HSE06-D3(BJ)//r2SCAN+rVV10 with a ωB97M-V cluster correction predicts that the etch step I(g) → I (on its neighbour Ge), with the surface's Ge-Ge parted (the first reaction of I• near the Ge-Ge back bond of (*Ge)GeI3; once the site has reacted with 2 HI) on Ge(111) with every top Ge atom bearing a single H (1.25 nm² cell) (remark: not checked against measurements; without the halogen atom's spin-orbit coupling) has an adsorption energy before reaction (negative if bound) of -0.52 eV. rev-vdW-DF2//r2SCAN+rVV10 predicts that the reaction O-Hf(C5H5)2Me* + H2O → O-Hf(C5H5)2(OH)* + CH4 (co-reactant's ligand exchange; following O-H* + HfCp2Me2 → O-Hf(C5H5)2Me* + CH4; the grafted Hf is bonded to one O of the surface) on α-cristobalite SiO2(101) terminated by 4.9 non-geminal single silanol groups per nm² (1.63 nm² cell) (remark: not checked against measurements) has an adsorption energy before reaction (negative if bound) of -0.65 eV, a reaction energy (from the separated reactants to the separated products) of -1.74 eV, a reaction energy (from the separated reactants to the adsorbed products, before desorption) of -1.92 eV and a desorption energy of the gaseous product of 0.18 eV. RPBE//r2SCAN+rVV10 predicts that the reaction N-Zr(C5H5)(NH2)(NMe2)* + NH3 → N-Zr(C5H5)(NH2)2* + HNMe2 (co-reactant's ligand exchange; following N-H* + ZrCp(NMe2)3 → N-Zr(C5H5)(NMe2)2* + HNMe2 and then N-Zr(C5H5)(NMe2)2* + NH3 → N-Zr(C5H5)(NH2)(NMe2)* + HNMe2; the grafted Zr is bonded to one NH of the surface) on β-Si3N4(0001) with 6.0 NH2 and 6.0 NH per nm² (1.50 nm² cell) (remark: not checked against measurements) has an adsorption energy before reaction (negative if bound) of 0.01 eV, a reaction energy (from the separated reactants to the separated products) of 0.05 eV, a reaction energy (from the separated reactants to the separated products, at the best site found) of -0.15 eV, a reaction energy (from the separated reactants to the adsorbed products, before desorption) of 1.04 eV and a desorption energy of the gaseous product of -0.99 eV. HSE06-D3(BJ)//r2SCAN+rVV10 predicts that the reaction SiH2Br2(g) → SiH2Br* + Br* (dissociative adsorption; the two halves go to the two atoms of one dimer) at whichever two nearby dimer atoms give the lowest path (bare Si and bare Si) on clean Si(001)-(2×1) (2.36 nm² cell) (remark: not checked against measurements) has an adsorption energy before reaction (negative if bound) of -0.86 eV. HSE06-D3(BJ)//r2SCAN+rVV10 gives the reaction O-H* + Ti(NMe2)4 → O-Ti(NMe2)3* + HNMe2 (first ligand exchange) on AlN(10-10) with adsorbed OH (one per top Al) and H (one per top N) (0.93 nm² cell) (remark: not checked against measurements) an adsorption energy before reaction (negative if bound) of -1.03 eV. RPBE//r2SCAN+rVV10 gives the reaction O-Si(SiCl3)Cl2* + H2O → O-Si(SiCl3)Cl(OH)* + HCl (co-reactant's ligand exchange; following O-H* + Si2Cl6 → O-Si(SiCl3)Cl2* + HCl; the grafted Si is bonded to one O and two OH of the surface; SiCl3 = trichlorosilyl) on α-Al2O3(0001) bearing 15.3 bridging OH per nm² (hydroxylated) (1.37 nm² cell) (remark: not checked against measurements) an adsorption energy before reaction (negative if bound) of -0.40 eV, a reaction energy (from the separated reactants to the separated products) of -0.15 eV, a reaction energy (from the separated reactants to the separated products, at the best site found) of -0.26 eV, a reaction energy (from the separated reactants to the adsorbed products, before desorption) of -0.24 eV and a desorption energy of the gaseous product of 0.09 eV. ωB97M-V//r2SCAN+rVV10 gives the ligand transfer F* + SnCl4 → Cl* + SnFCl3, which hands Cl to a top Hf atom (originally bonded to 6 F) on a-HfF4 (1.39 nm² cell) (remark: not checked against measurements; one site of one small amorphous model) an adsorption energy before reaction (negative if bound) of -0.86 eV, a reaction energy (from the separated reactants to the separated products) of 0.53 eV, a reaction energy (from the separated reactants to the adsorbed products, before desorption) of -0.51 eV and a desorption energy of the gaseous product of 1.04 eV.